formula	system	functional	remark	result
AlMeCl2 adsorbed on bare Mo(110)	coverage 0.89 per nm², intact	r2SCAN+rVV10	this method missed its lab check; counts from the monomer, though the vapour can be largely dimers; at best metastable, as a reacted form is lower in r2SCAN+rVV10	adsorption energy (negative if bound) -2.65 eV
acetylacetone (enol) adsorbed on 4H-SiC(0001), with one H on each top Si atom	coverage 1.02 per nm², intact	ωB97M-V//r2SCAN+rVV10	not checked against measurements	adsorption energy (negative if bound) -0.52 eV
B₂H₆ adsorbed on Ir(111)-(2×2)-O with 0.25 ML O in fcc hollows	coverage 0.98 per nm², intact	vdW-DF2	not checked against measurements; at best metastable, as a reacted form is lower in r2SCAN+rVV10	adsorption energy (negative if bound) -0.26 eV
EtOH adsorbed on a free sheet of graphene	coverage 0.77 per nm², intact	rev-vdW-DF2//r2SCAN+rVV10	-	adsorption energy (negative if bound) -0.26 eV
HF on Si(111) terminated by one OH group per surface Si atom	coverage 0.87 per nm², intact	RPA@PBEsol//r2SCAN+rVV10	not checked against measurements; an idealized termination	adsorption energy (negative if bound) -0.58 eV
(CH3)3CNH2 adsorbed on Al-terminated Al3Ta(110)	-	r2SCAN+rVV10//rev-vdW-DF2	the same calculation in rev-vdW-DF2 missed its lab check	adsorption energy E_ads (negative = bound) -1.26 eV; E_form (ref. CH₄(g), NH₃(g), H₂(g)) 1.67 eV
ZrCp(NMe2)3 adsorbed on bare Ge(100), with buckled dimers (p(2×2))	coverage 0.78 per nm², intact	r2SCAN+rVV10	this method missed its lab check	adsorption energy (negative if bound) -2.08 eV
SiPh(OMe)3 adsorbed on Si0.5Ge0.5(100)-(2×1), with one H on each dimer atom	coverage 0.41 per nm², intact	ωB97M-V//r2SCAN+rVV10	not checked against measurements; one random arrangement of the alloy	adsorption energy (negative if bound) -0.66 eV
adsorbed NiCl₂ on Si-terminated NiSi₂(111)	-	r2SCAN+rVV10//rev-vdW-DF2	the same calculation in rev-vdW-DF2 missed its lab check	adsorption energy E_ads (negative = bound) -2.77 eV; formation energy relative to Ni(s), HCl(g) and H₂(g) -1.69 eV
SbI3 adsorbed on hydroxylated α-Al2O3(0001), with 15.3 bridging OH per nm²	coverage 0.73 per nm², intact	r2SCAN+rVV10	not checked against measurements	adsorption energy (negative if bound) -1.24 eV
trisilylamine adsorbed on chlorinated monoclinic HfO2(-111), with 2.3 terminal Cl and 6.9 bridging Cl per nm²	coverage 0.76 per nm², intact	rev-vdW-DF2//r2SCAN+rVV10	not checked against measurements	adsorption energy (negative if bound) -0.41 eV
adsorbed Mo(C₆H₆)₂ on Si-terminated Mo₃Si(110)	-	RPBE//rev-vdW-DF2	the same calculation in rev-vdW-DF2 missed its lab check	adsorption energy E_ads (negative = bound) -0.03 eV; formation energy relative to Mo(s), CH₄(g) and H₂(g) 15.82 eV
NO adsorbed on the clean Ta(110) surface	coverage 0.81 per nm², intact	rev-vdW-DF2	the same calculation in r2SCAN+rVV10 missed its lab check; at best metastable, as a reacted form is lower in r2SCAN+rVV10	adsorption energy (negative if bound) -4.80 eV
SiCl₄ adsorbate on monoclinic ZrO₂(001) bearing 7.5 bridging F per nm² from fluorination	coverage 0.93 per nm², intact	r2SCAN+rVV10 in VASP	not checked against measurements; at best metastable, as a reacted form is lower in r2SCAN+rVV10	adsorption energy (negative if bound) -0.56 eV
C₂H₂ adsorbed on the α-cristobalite SiO₂ (101) surface (4.9 single silanols nm⁻²)	coverage 0.61 per nm², intact	r2SCAN+rVV10	this method missed its lab check; at best metastable, as a reacted form is lower in r2SCAN+rVV10	adsorption energy (negative if bound) -0.34 eV
TiCl₄ on a GaN(0001) slab with 75% as many Cl as top Ga atoms	coverage 0.95 per nm², intact	HSE06-D3//r2SCAN+rVV10	not checked against measurements; the slab has an unscreened polarization field	adsorption energy (negative if bound) -0.52 eV
SiH(CH3)3 adsorbed on Ru(0001)	-	rev-vdW-DF2	this method missed its lab check	adsorption energy E_ads (negative = bound) -0.42 eV; E_form (ref. CH₄(g), SiH₄(g), H₂(g)) 0.26 eV
MoO2Cl adsorbed on Si-terminated Mo5Si3(110)	-	RPBE//rev-vdW-DF2	the same calculation in rev-vdW-DF2 missed its lab check	adsorption energy E_ads (negative = bound) -2.45 eV; E_form using solid Mo and HCl, H₂O and H₂ gases as references -1.15 eV
pyridine adsorbed on a free monolayer of MoS2	coverage 0.72 per nm², intact	ωB97M-V//r2SCAN+rVV10	not checked against measurements	adsorption energy (negative if bound) -0.58 eV
Sn(NMe2)4 adsorbed on β-Si3N4(0001) with 6.0 F and 6.0 NH per nm²	coverage 0.67 per nm², intact	ωB97M-V//r2SCAN+rVV10	not checked against measurements	adsorption energy (negative if bound) -0.78 eV
HfCp2Cl2 adsorbed on bare monoclinic WO3(001)	coverage 0.92 per nm², intact	ωB97M-V//r2SCAN+rVV10	not checked against measurements; at best metastable, as a reacted form is lower in r2SCAN+rVV10	adsorption energy (negative if bound) -1.22 eV
Ti(CH3CH(CH3)O)4 adsorbed on Si-terminated C54-TiSi2(111) precovered with 8.8 Si per nm²	1.82 nm² cell	optB88-vdW//rev-vdW-DF2	the same calculation in rev-vdW-DF2 missed its lab check on clean surfaces; the search may have missed a lower arrangement of the layer	adsorption energy E_ads (negative = bound) -1.96 eV
Rh(acac)(CO)2 adsorbed on Rh(111) precovered with 10.2 H per nm²	1.57 nm² cell, acac: acetylacetonate	optB88-vdW//rev-vdW-DF2	the same calculation in rev-vdW-DF2 missed its lab check on clean surfaces	adsorption energy E_ads (negative = bound) -2.96 eV; ΔE_ads relative to the clean surface (positive = weaker adsorption) 0.31 eV
MoO₂Cl₂/fluorinated rutile-TiO₂(110) (F_t 5.2 nm⁻², F_br 5.2 nm⁻²)	coverage 0.87 per nm², intact	r2SCAN+rVV10	not checked against measurements; depends on the slab's thickness; the surface is metastable, as it has a lower form	adsorption energy (negative if bound) -0.61 eV
CH₂CHCCH(ads) on the mixed Mo–Si termination of tetragonal MoSi₂(110)	-	rev-vdW-DF2	this method missed its lab check	adsorption energy E_ads (negative = bound) -3.42 eV; formation energy referenced to gas-phase CH₄ and H₂ 3.48 eV
CH3CH2CH3 adsorbed on Cu(111)	-	r2SCAN+rVV10//rev-vdW-DF2	the same calculation in rev-vdW-DF2 missed its lab check	adsorption energy E_ads (negative = bound) -0.40 eV; formation energy referenced to gas-phase CH₄ and H₂ 1.10 eV
hexafluoroacetylacetone (enol) adsorbed on bare rutile SnO2(110)	coverage 0.78 per nm², intact	ωB97M-V//r2SCAN+rVV10	not checked against measurements; depends on the slab's thickness; at best metastable, as a reacted form is lower in r2SCAN+rVV10	adsorption energy (negative if bound) -2.77 eV
H2O adsorbed on Al-terminated Al3Ti(110)	-	r2SCAN+rVV10//rev-vdW-DF2	the same calculation in rev-vdW-DF2 missed its lab check	adsorption energy E_ads (negative = bound) -0.59 eV
SiH3(NMe2) adsorbed on fluorinated bixbyite In2O3(111), with 3.4 bridging F per nm²	coverage 0.56 per nm², intact	RPBE-D3//r2SCAN+rVV10	not checked against measurements; at best metastable, as a reacted form is lower in r2SCAN+rVV10; a bond of the surface opens	adsorption energy (negative if bound) -0.88 eV
clean c-TaN(100) substrate, distorted, after WF₆ adsorption	coverage 0.65 per nm², intact	r2SCAN+rVV10	this method missed its lab check; a lower magnetic state wasn't used; the thin slab distorts; the surface is metastable, as it has a lower form; a bond of the surface opens	adsorption energy (negative if bound) -4.54 eV
SiMe4 adsorbed on a free monolayer of h-BN	coverage 0.74 per nm², intact	rev-vdW-DF2//r2SCAN+rVV10	not checked against measurements	adsorption energy (negative if bound) -0.31 eV
CF₃COOH(ads) on TiN(111) with oxygen termination (1 ML, next nitrogen sites) and an H:O ratio of 1:3 in the terminating layer, H being bound to O	coverage 1.08 per nm², intact	rev-vdW-DF2	not checked against measurements; an idealized termination	adsorption energy (negative if bound) -0.96 eV